Calculated properties

Compound  System  Method  Remark  Result
gaseous TeOF⁺  singlet, cation of: fluorooxotellurium  ωB97X-D3(BJ)  -  Te-O distance 1.729 Å; Te-F distance 1.832 Å; F-Te-O angle 103 degrees
gaseous TeOBr⁻  singlet, anion of: bromooxotellurium  ωB97X-D3(BJ)  a ground state's spin is unsure  Te-O distance 1.839 Å; Te-Br distance 2.623 Å; Br-Te-O angle 105 degrees
gaseous TeOF⁻  singlet, anion of: fluorooxotellurium  ωB97X-D3(BJ)  -  Te-O distance 1.837 Å; Te-F distance 1.999 Å; F-Te-O angle 102 degrees
gaseous Te(OSiMe3)2  -  PBE0-D3(BJ)  -  Te-O distance (centre to ligand) 1.937 Å; intrinsic atomic orbital charge on the central Te 0.86 e; Bader charge on the central Te 1.15 e